r2SCAN with HSE06 band edges run on Ca2LaNbO6 (space group #146), Ca_La, in the growth that favours it most finished: energy of formation for net charge 0 with the electron chemical potential at the VBM = 0.94 eV, energy of formation for net charge -1 with the electron chemical potential at the VBM = 1.95 eV
r2SCAN with HSE06 band edges run on gallium vanadate (GaVO4) (space group #63), Mo_V, in the growth that favours it most (remark: further charges may be stable) finished: energy of formation for net charge +1 with the electron chemical potential at the VBM = -2.25 eV
r2SCAN with HSE06 band edges run on R-niobium pentoxide, V_Nb, in the growth that favours it most finished: energy of formation for net charge 0 with the electron chemical potential at the VBM = 6.11 eV, energy of formation for net charge -1 with the electron chemical potential at the VBM = 7.46 eV, energy of formation for net charge -2 with the electron chemical potential at the VBM = 9.94 eV, energy of formation for net charge -5 with the electron chemical potential at the VBM = 17.69 eV
r2SCAN+rVV10 with HSE06 band edges run on ordered BaSe0.8S0.2 (space group #71), Se_i, in the growth that favours it most finished: energy of formation for net charge +1 with the electron chemical potential at the VBM = 0.81 eV, energy of formation for net charge 0 with the electron chemical potential at the VBM = 0.95 eV, energy of formation for net charge -2 with the electron chemical potential at the VBM = 5.87 eV
r2SCAN with HSE06 band edges run on double perovskite Ba2ZnMoO6, N_O, in the growth that favours it most finished: energy of formation for net charge +3 with the electron chemical potential at the VBM = -2.03 eV, energy of formation for net charge +2 with the electron chemical potential at the VBM = -0.73 eV
r2SCAN with HSE06 band edges run on rutile GeO2 (space group P42/mnm), Cl on O's site, in the growth that favours it most (remark: further charges may be stable) finished: energy of formation for net charge +1 with the electron chemical potential at the VBM = 1.06 eV
r2SCAN with HSE06 band edges run on Hf3O3N2 (space group #63), N_O, site 4c at 0 0.75 0.25, in the growth that favours it most (remark: further charges may be stable) finished: energy of formation for net charge -1 with the electron chemical potential at the VBM = 2.37 eV
r2SCAN with HSE06 band edges run on wolframite indium niobate, substitutional vanadium impurity at the niobium site, in the growth that favours it most finished: energy of formation for net charge +4 with the electron chemical potential at the VBM = -2.49 eV, energy of formation for net charge +3 with the electron chemical potential at the VBM = -1.99 eV, energy of formation for net charge +2 with the electron chemical potential at the VBM = -1.41 eV, energy of formation for net charge 0 with the electron chemical potential at the VBM = 0.51 eV, energy of formation for net charge -1 with the electron chemical potential at the VBM = 3.88 eV, energy of formation for net charge -2 with the electron chemical potential at the VBM = 7.98 eV
r2SCAN with HSE06 band edges run on PbFCl-type NdOCl, Fe on Nd's site, in the growth that favours it most finished: energy of formation for net charge +1 with the electron chemical potential at the VBM = -1.38 eV, energy of formation for net charge 0 with the electron chemical potential at the VBM = 0.74 eV
r2SCAN with HSE06 band edges run on La2Pd2O5 (space group #84), Zr_La, in the growth that favours it most (remark: further charges may be stable) finished: energy of formation for net charge +1 with the electron chemical potential at the VBM = 0.15 eV
r2SCAN+rVV10 with HSE06 band edges run on hexagonal boron nitride, Ge_B, in the growth that favours it most (remark: The perfect crystal gains by a distortion that a defect or a carrier set off in another calculation, so it is probably unstable at 0 K, and these numbers are for the undistorted form) finished: energy of formation for net charge +1 with the electron chemical potential at the VBM = 1.62 eV
r2SCAN+rVV10 with HSE06 band edges run on La4N2Se3 (space group #15), Mn_La, site 8f at 0.16 0.42 0.57, in the growth that favours it most (remark: further charges may be stable) finished: energy of formation for net charge +4 with the electron chemical potential at the VBM = 0.53 eV, energy of formation for net charge +3 with the electron chemical potential at the VBM = 0.22 eV, energy of formation for net charge 0 with the electron chemical potential at the VBM = 1.99 eV
r2SCAN+rVV10 with HSE06 band edges run on BaMgBiF (space group P4/nmm), F on Bi's site, in the growth that favours it most (remark: further charges may be stable) finished: energy of formation for net charge +2 with the electron chemical potential at the VBM = 0.55 eV, energy of formation for net charge +1 with the electron chemical potential at the VBM = 0.94 eV, energy of formation for net charge 0 with the electron chemical potential at the VBM = 1.71 eV
r2SCAN with HSE06 band edges run on Ba2Sn3O8 (space group #12), Cl_O, site 4i at 0.4 0 0.52, in the growth that favours it most (remark: further charges may be stable) finished: energy of formation for net charge +1 with the electron chemical potential at the VBM = -1.65 eV
r2SCAN+rVV10 with HSE06 band edges run on L-SbOF (space group Pnma), interstitial F, in the growth that favours it most finished: energy of formation for net charge +1 with the electron chemical potential at the VBM = -0.17 eV
r2SCAN with HSE06 band edges run on Pb2NbO2(SeO3)2Cl (space group #4), W_Nb, in the growth that favours it most (remark: further charges may be stable) finished: energy of formation for net charge +1 with the electron chemical potential at the VBM = -1.85 eV, energy of formation for net charge -1 with the electron chemical potential at the VBM = 4.90 eV
r2SCAN with HSE06 band edges run on Ca3HfZr2N6 (space group C2/m), Pr on Ca's site, site 2a at 0 0 0, in the growth that favours it most (remark: further charges may be stable) finished: energy of formation for net charge 0 with the electron chemical potential at the VBM = 0.04 eV
r2SCAN with HSE06 band edges run on γ-tellurium dioxide (space group #19), Cu_i, in the growth that favours it most finished: energy of formation for net charge -1 with the electron chemical potential at the VBM = 5.20 eV
r2SCAN with HSE06 band edges run on wolframite-type magnesium tungstate (space group #13), Mg_W, in the growth that favours it most finished: energy of formation for net charge +2 with the electron chemical potential at the VBM = 4.12 eV, energy of formation for net charge +1 with the electron chemical potential at the VBM = 4.88 eV, energy of formation for net charge 0 with the electron chemical potential at the VBM = 6.43 eV, energy of formation for net charge -1 with the electron chemical potential at the VBM = 8.08 eV, energy of formation for net charge -2 with the electron chemical potential at the VBM = 10.17 eV, energy of formation for net charge -3 with the electron chemical potential at the VBM = 13.46 eV
r2SCAN with HSE06 band edges run on hexagonal perovskite Ba5Ta4O15, Nd_Ba, site 2d at 1/3 2/3 0.21, in the growth that favours it most (remark: further charges may be stable) finished: energy of formation for net charge +1 with the electron chemical potential at the VBM = -3.56 eV
r2SCAN with HSE06 band edges run on Gd2S3-type yttrium oxide, Ca_Y, site 4c at 0.18 0.25 0.2, in the growth that favours it most finished: energy of formation for net charge 0 with the electron chemical potential at the VBM = 1.26 eV, energy of formation for net charge -1 with the electron chemical potential at the VBM = 2.12 eV
r2SCAN with HSE06 band edges run on ReO3-type scandium fluoride, Ti_Sc, in the growth that favours it most finished: energy of formation for net charge 0 with the electron chemical potential at the VBM = 0.09 eV
r2SCAN with HSE06 band edges run on M-terbium tantalate, Co_Ta, in the growth that favours it most finished: energy of formation for net charge +2 with the electron chemical potential at the VBM = 0.43 eV
r2SCAN with HSE06 band edges run on La3Ga5SnO14 (space group P321), N on O's site, site 6g at 0.08 0.23 0.76, in the growth that favours it most (remark: By its imaginary polar vibration the perfect crystal would distort at 0 K, and these numbers are for the undistorted form) finished: energy of formation for net charge +2 with the electron chemical potential at the VBM = -0.44 eV
r2SCAN with HSE06 band edges run on Y6WO12 (space group R-3), Cr on W's site, in the growth that favours it most (remark: further charges may be stable) finished: energy of formation for net charge +1 with the electron chemical potential at the VBM = 0.93 eV, energy of formation for net charge 0 with the electron chemical potential at the VBM = 2.06 eV, energy of formation for net charge -1 with the electron chemical potential at the VBM = 3.69 eV, energy of formation for net charge -2 with the electron chemical potential at the VBM = 5.79 eV, energy of formation for net charge -3 with the electron chemical potential at the VBM = 8.61 eV
r2SCAN+rVV10 with HSE06 band edges run on Ba3Sr3Sb2N2 (space group #194), C_N, in the growth that favours it most finished: energy of formation for net charge +2 with the electron chemical potential at the VBM = 0.07 eV, energy of formation for net charge 0 with the electron chemical potential at the VBM = 1.77 eV
r2SCAN with HSE06 band edges run on orthorhombic perovskite lanthanum indate, La_In, in the growth that favours it most finished: energy of formation for net charge +1 with the electron chemical potential at the VBM = 0.78 eV
r2SCAN with HSE06 band edges run on hexagonal lanthanum oxide (space group #164), Ta_La, in the growth that favours it most (remark: further charges may be stable) finished: energy of formation for net charge +1 with the electron chemical potential at the VBM = -1.63 eV
r2SCAN with HSE06 band edges run on Bi3InO6 (space group #148), Pb_Bi, in the growth that favours it most finished: energy of formation for net charge +1 with the electron chemical potential at the VBM = -0.46 eV
r2SCAN with HSE06 band edges run on strontium magnesium molybdate (Sr2MgMoO6) (space group #87), Nb_Mo, in the growth that favours it most finished: energy of formation for net charge 0 with the electron chemical potential at the VBM = 1.29 eV, energy of formation for net charge -1 with the electron chemical potential at the VBM = 2.21 eV
r2SCAN with HSE06 band edges run on β-La2WO6, W_La, site 4a at 0.07 0.08 0.92, in the growth that favours it most (remark: further charges may be stable) finished: energy of formation for net charge -3 with the electron chemical potential at the VBM = 14.60 eV
r2SCAN with HSE06 band edges run on Ca2BiVO6 (space group #36), Pb_Bi, in the growth that favours it most finished: energy of formation for net charge +1 with the electron chemical potential at the VBM = -0.12 eV